La4GaTeSe2 (#10) by r2SCAN+rVV10 -> Drude plasma energy ħΩ_p 2.82 eV, √⟨v_F²⟩ 4.07 ×10⁵ m/s, ρ·λ 27.5 ×10⁻¹⁶ Ω m², minimum plasma frequency 2.54 eV, maximum plasma frequency 3.12 eV, ρλ product along the best axis 25.0 ×10⁻¹⁶ Ω m²
Li3LuS3 (R-3) by r2SCAN shifted to the HSE06 gap -> ordinary refractive index at 589 nm 2.20, c-axis refractive index at 589 nm 2.22
BaSbF6 (#12) by r²SCAN -> Ba 5p electron count per atom (filled states) 5.9, Ba 5p-band center vs. VBM (occupied states) -12.41 eV, Sb 5s electron count per atom (filled states) 1.3, Sb 5s-band center vs. VBM (occupied states) -6.82 eV, Sb 5p electron count per atom (filled states) 0.9, Sb 5p-band center vs. VBM (occupied states) -7.07 eV
RbNa3Pa4S12 (#204) by r2SCAN+rVV10 -> Rb 4p electron count per atom (filled states) 6.0, Rb 4p-band center vs. VBM (occupied states) -9.35 eV, Pa 6d electron count per atom (filled states) 2.8, Pa 5f electron count per atom (filled states) 1.7, Pa 5f-band center vs. VBM (occupied states) -1.08 eV, S 3p electron count per atom (filled states) 4.5
C20H40CuN6O8 (#2) by r2SCAN+rVV10 -> cell volume per atom 8 A^3/atom
K3MnO3Se (#161) by r²SCAN -> shear modulus G 13.6 GPa, Young's modulus (Y) 35.1 GPa, transverse contraction ratio 0.29, calculated density 2.83 g/cm³, bulk modulus B 27.6 GPa, elastic anisotropy index Aᵁ 0.19
K3Mo2O6F3 (#194) by r2SCAN shifted to the HSE06 gap -> ordinary refractive index at 589 nm 1.88, c-axis refractive index at 589 nm 1.63
C6H7ClO3 (#62) by r2SCAN with spin–orbit coupling -> valence-band spin-splitting energy 0.00 meV, spin-splitting coefficient α_VB 0.00 eV Å, SOC-induced conduction-band spin splitting 0.00 meV, SOC-induced spin-splitting parameter α (conduction band) 0.00 eV Å
AgAuIn (#107) by r²SCAN -> V_zz at the Ag nucleus -4.35 ×10²¹ V/m², η of the EFG at Ag 0.00, V_zz at the In nucleus -9.16 ×10²¹ V/m², η of the EFG at In 0.00, magnitude of the In quadrupole coupling constant 171 MHz, highest-frequency In NQR line 28.5 MHz
C15H20BrNO3 (#4) by r2SCAN+rVV10 -> formation energy relative to the convex hull 238 meV per atom, cohesive energy 4.60 eV/atom, calculated density 1.59 g/cm³
Sc3Co2Ge3 (#63) by r²SCAN -> Sc 3d electron count per atom (filled states) 1.9, occupied Sc 3d band center relative to the Fermi level -2.04 eV, Co 3d electron count per atom (filled states) 7.9, occupied Co 3d band center relative to the Fermi level -1.99 eV, Ge 4s electron count per atom (filled states) 1.4, occupied Ge 4s band center relative to the Fermi level -9.17 eV
Mg3Au2Bi (P4/mmm) by r²SCAN -> shear modulus G 12.2 GPa, Young's modulus (Y) 34.5 GPa, transverse contraction ratio 0.41, calculated density 9.09 g/cm³, bulk modulus B 66.2 GPa, elastic anisotropy index Aᵁ 5.7
KZrVF7 (Pnna) by r2SCAN+U -> splitting between the top valence band and the next same-spin band 0.00 eV
Tl2Ra2Cu2HgO8 (I4mm) by r²SCAN -> electron band mass 1.30 m_e
Hf4FeRh3 (#123) by r²SCAN -> Hf–Fe nearest-neighbor distance 2.75 Å, Hf–Rh nearest-neighbor distance 2.77 Å
CeHPo (P-6m2) by r²SCAN -> effective mass of conduction electrons within the a–b plane 18 m_e, conduction-band effective mass along c 6.5 m_e
Cu2Fe3V(PO4)6 (P1) by r2SCAN+U -> effective mass of electrons at an angle of 15° to the crystallographic b axis 7.7 m_e, effective electron mass at 20° to the a* axis 26 m_e
C8H24Br3N4O4Pd (#5) by r2SCAN+rVV10 -> light transmittance τ_v of a 10 nm layer 97 %, hyperbolic bandwidth 1.56 eV, average interband contribution to Im(ε) in the 800–2500 nm range 0.02
Ag3TeS3 (P21/m) by r²SCAN -> Ag 4d electron count per atom (filled states) 9.8, occupied Ag 4d band center relative to the Fermi level -4.02 eV, Te 5s electron count per atom (filled states) 1.9, occupied Te 5s band center relative to the Fermi level -11.45 eV, Te 5p electron count per atom (filled states) 3.7, occupied Te 5p band center relative to the Fermi level -3.48 eV
Rb2TiIBr5 (I4mm) by r2SCAN+rVV10 -> electron band mass 2.70 m_e
Na2UPuBr8 (#10) by r2SCAN+U -> J_s 0.22 T
Sr2BiTaO6 (C2/m) by r²SCAN -> shear modulus G 53.4 GPa, Young's modulus (Y) 142 GPa, transverse contraction ratio 0.33, calculated density 7.43 g/cm³, bulk modulus B 138 GPa, elastic anisotropy index Aᵁ 1.2
NiRh2Pt (#139) by r²SCAN -> net spin moment 0.6 Bohr magnetons per atom
W2MoMn3B4 (#38) by r²SCAN -> W 5d electron count per atom (filled states) 4.9, occupied W 5d band center relative to the Fermi level -3.81 eV, Mo 4d electron count per atom (filled states) 5.2, occupied Mo 4d band center relative to the Fermi level -3.59 eV, Mn 3d electron count per atom (filled states) 5.7, occupied Mn 3d band center relative to the Fermi level -2.54 eV
LaIrP2 (R-3m) by r²SCAN -> interband transition threshold 0.37 eV, percentage of solar radiation absorbed by an opaque slab 51 %, light transmittance τ_v of a 10 nm layer 25 %, hyperbolic bandwidth 0.00 eV, average interband contribution to Im(ε) in the 800–2500 nm range 19
CeHgSbO (#129) by r²SCAN -> magnitude of m_s(Ce) with SOC 0.92 Bohr magnetons, spin contribution to the total magnetic moment with SOC 0.99 μB per formula unit
RaOsO3 (#194) by r²SCAN -> Drude plasma energy ħΩ_p 1.58 eV, √⟨v_F²⟩ 2.36 ×10⁵ m/s, ρ·λ 50.0 ×10⁻¹⁶ Ω m², minimum plasma frequency 1.39 eV, maximum plasma frequency 1.66 eV, ρλ product along the best axis 40.8 ×10⁻¹⁶ Ω m²
Mn2ZnIn (#123) by r²SCAN -> In 5p electron count per atom (filled states) 3.1, occupied In 5p band center relative to the Fermi level -3.42 eV
C14H12N4O3S (P21) by r2SCAN+rVV10 -> VB1–VB2 splitting 0.00 eV
Ti2NbGa (#63) by r²SCAN -> bulk modulus B_0 138 GPa
VRu2Rh8 (C2/m) by r²SCAN -> free-carrier plasma energy without interband screening 4.53 eV, lowest unscreened intraband plasma energy over electric-field directions 4.22 eV, first (lowest) plasmon energy 9.39 eV, plasmonic quality factor −ε_1/ε_2 at 633 nm 0.75, percentage of solar radiation absorbed by an opaque slab 20 %, light transmittance τ_v of a 10 nm layer 8 %
SnSbAs (#44) by r2SCAN+rVV10 -> average Bader charge of Sn 0.57 e, average Bader charge of Sb 0.05 e, average Bader charge of As -0.62 e